Formula, Case, Method, Remark, Result
In2AsP(001)–Sc interface, -, r2SCAN with HSE06 band edges, this method failed a lab check: a barrier's change between two contacts on one III–V crystal; this method failed a lab check: a barrier's change between two nitrides or other such compounds on Si or Ge, Schottky barrier to the conduction band -0.27 eV; Schottky barrier to the valence band 1.02 eV
Cd0.875Mg0.125S0.625Te0.375/Hg0.5625Cd0.4375S0.75Te0.25 on GaSb(110), -, HSE06 + spin-orbit coupling, -, CBO (Hg0.5625Cd0.4375S0.75Te0.25 relative to Cd0.875Mg0.125S0.625Te0.375) -0.800 eV; VBO (Cd0.875Mg0.125S0.625Te0.375 relative to Hg0.5625Cd0.4375S0.75Te0.25) -0.012 eV; calculated energy gap of Cd0.875Mg0.125S0.625Te0.375 1.384 eV; calculated energy gap of Hg0.5625Cd0.4375S0.75Te0.25 0.573 eV
Cr solute in Ru, -, r2SCAN meta-GGA, -, rate of change of γ_SF with solute content -9.797 mJ/m² per at.%; stacking fault energy at zero solute concentration 702.062 mJ/m²; volume change per dissolved impurity atom -0.998 Å^3
a-Al2O3 with a Pt3Bi overlayer, -, r2SCAN with HSE06 band edges, a learned potential made the glass; doubtful, Schottky barrier to the valence band 3.882 eV
"junction between GaN and Al0.75Ga0.25N, coherently strained to (0001)-oriented Al0.625Ga0.375N", -, HSE06 + spin-orbit coupling, this method failed a lab check: barrier for holes, VBO (GaN relative to Al0.75Ga0.25N) 0.638 eV
4H-SiC–a-BInO3 interface, -, dielectric-dependent PBE0, a learned potential made the glass, calculated forbidden gap width of the dielectric 4.887 eV
"junction between GaSb and Hg0.0625Cd0.9375Se, coherently strained to (110)-oriented GaSb", -, HSE06 + spin-orbit coupling, this method failed a lab check: barrier for electrons, CBO (Hg0.0625Cd0.9375Se relative to GaSb) -0.713 eV
AlAs(110) (F-43m)/Mg2Ge(111) (Fm-3m) interface, -, r2SCAN+rVV10, -, interface separation energy 0.73 J m⁻²; shortest nearest-neighbor distance across the interface 2.51 Å; potential step due to the interface dipole 1.57 eV
Fm-3m GeTe(110) on Pbcm TlF(001), -, r2SCAN+rVV10, -, interface separation energy 0.31 J m⁻²; shortest nearest-neighbor distance across the interface 1.90 Å; potential step due to the interface dipole 0.67 eV
substitutional P on the Si site at the CaF2/Si(111) interface, 1.95×10¹⁴ per cm², HSE06 hybrid DFT, an idealized interface; this method failed its lab check, energy change on moving the impurity from the main interface site to a substitutional site in the silicon interior 0.31 eV; energy with respect to the main interfacial site when replacing Si in the first atomic layer of silicon 0.00 eV
C(0001) (P63/mmc)/TiRu(111) (Pm-3m) interface, -, r2SCAN+rVV10, -, interface separation energy 1.39 J m⁻²; shortest nearest-neighbor distance across the interface 2.25 Å; Φ(C) − Φ(TiRu) 0.21 eV
a-ZrO2 with a crystalline NiPt overlayer, -, r2SCAN with HSE06 band edges, a learned potential made the glass; doubtful, Schottky barrier to the valence band 3.093 eV
P63/mcm Sc5Si3(10-10) on P63/mmc NiAs(10-10), -, r2SCAN+rVV10, -, interface separation energy 2.76 J m⁻²; shortest nearest-neighbor distance across the interface 2.37 Å; Φ(Sc5Si3) − Φ(NiAs) -1.85 eV
a-ZrO2 with a BaCr overlayer, -, r2SCAN with HSE06 band edges, a learned potential made the glass; doubtful, Schottky barrier to the valence band 4.344 eV
"a-ZrO2 with a crystalline Rh overlayer, with 7 O/nm² at the interface", -, r2SCAN with HSE06 band edges, a learned potential made the glass; doubtful, Schottky barrier to the valence band 2.042 eV
"junction between GaP0.9375Sb0.0625 and In0.0625Al0.9375P, coherently strained to (001)-oriented GaAs0.3125P0.6875", -, HSE06 + spin-orbit coupling, -, CBO (In0.0625Al0.9375P relative to GaP0.9375Sb0.0625) -0.477 eV; VBO (GaP0.9375Sb0.0625 relative to In0.0625Al0.9375P) 0.770 eV; calculated energy gap of GaP0.9375Sb0.0625 1.915 eV; calculated energy gap of In0.0625Al0.9375P 2.208 eV